Calculated properties

| compound | case | functional | remark | result |
|---|---|---|---|---|
| indium gallium oxide (amorphous, 3 In per 1 Ga) | Ga atom (bonded to 4 O; 3.56 Å from the defect) at interstitial H (charge -1; as H on metal; nearest metals Ga at 1.6 Å, In at 2.4 Å, In at 3.1 Å, In at 3.3 Å and Ga at 3.6 Å) | DFT (r2SCAN) | not checked against measurements; a learned potential made the glass; usually not the lowest form at this charge; includes a lasting rearrangement of the glass; without the cell's charged background, about 0.2 eV higher per unit of positive charge; with the core hole its sign may differ | Ga 1s binding energy shift without final-state effects, relative to the Ga average in the defect-free film 0.00 eV; Ga 1s binding energy shift without final-state effects, relative to the same atom in the absence of the defect 0.04 eV |
| reaction Ir(C2H4)2(Cp)* + H* → Ir(C2H4)2* + CpH* on Ir(100) | - | harmonic transition-state theory on r²SCAN+rVV10//rev-vdW-DF2 | the same calculation in rev-vdW-DF2 missed its lab check on barriers; a bond is so stretched that an adsorbate may be little more than its pieces; only an estimate, as no saddle converged | log10 kb (s⁻¹ per site, unit coverages) at 300 °C -20.9 |
| theta-Al2O3 | H interstitial defect neighboring a H interstitial defect, q = -1, S = 1/2, approximately C1 symmetry | DD-PBE0 on HSE06 geometries | this charge is never the stable one | total spin population on the Al atoms 0.07 electrons; total spin population on the H atoms 0.52 electrons; total spin population on the O atoms 0.41 electrons |
| indium zinc oxide (amorphous, 1 In per 5 Zn) | O atom (neighbours Zn at 1.92 Å (which has 5 O), Zn at 1.93 Å (4 O), Zn at 1.95 Å (4 O), Zn at 2.06 Å (5 O)), no defects, quench #1, broadening = 1 eV, energy calibrated to expt. ZnO peak | LAK with a full core hole on r²SCAN geometries | not checked against measurements; a learned potential made the glass | maximum cross-section σ_max of the 1st of 2 O K-edge absorption peaks 1.10 Mb; O K-edge XANES peak height (absolute cross section, 2nd of 2 peaks) 0.73 Mb |
| adsorbate-free InAs(110) | reaction As(CH3)3(g) → As(CH3)2* + CH3* (dissociative adsorption; As(CH3)2 goes to the As atom and CH3 to the In atom) at two bonded surface atoms (bare In and bare As), 1.57 nm² supercell | transition-state theory on rev-vdW-DF2//r²SCAN+rVV10 | r2SCAN+rVV10 missed its lab check on barriers; a lower path may exist | log10(rate/s⁻¹) per free site from the gas at 1 Torr, 400 °C -8.6; log10(rate/s⁻¹) per free site from the gas at 1 Torr, 550 °C -6.6; log10(rate/s⁻¹) per free site from the gas at 1 Torr, 700 °C -5.2; lg(k/s⁻¹), adsorbed state → TS, at 400 °C -2.7; lg(k/s⁻¹), adsorbed state → TS, at 550 °C 0.3; lg(k/s⁻¹), adsorbed state → TS, at 700 °C 2.3 |
| amorphous-phase Ga2O3 | Ga atom (bonded to 5 O; 2.70 Å from the defect) at interstitial H (charge +1; as a hydroxyl; nearest metals Ga at 2.4 Å, Ga at 2.4 Å, Ga at 2.5 Å, Ga at 2.5 Å and Ga at 2.6 Å) | LAK on r²SCAN geometries | such values missed their lab check; a learned potential made the glass | NQCC C_Q for Ga-71 -7.0 MHz |
| zircon-type HfSiO4 | B on the Si site neighboring an O vacancy defect, charge 0, spin 1/2, about Cs symmetry, nucleus: Hf with 7 O at 2.10 to 2.26 Å, with the most spin | PBEsol on HSE06 geometries | - | site spin magnetisation (Voronoi-cell integration) 0.316 electrons |
| gaseous W(iPr)F5 | name: pentafluoro(isopropyl)tungsten | G0W0@ωB97X-D3(BJ)//ωB97X-D3(BJ) | not checked against measurements | BE of occupied level 19 (levels counted from the highest, degeneracies grouped) 25.6 eV; BE of occupied level 20 (levels counted from the highest, degeneracies grouped) 36.3 eV; BE of occupied level 21 (levels counted from the highest, degeneracies grouped) 37.1 eV |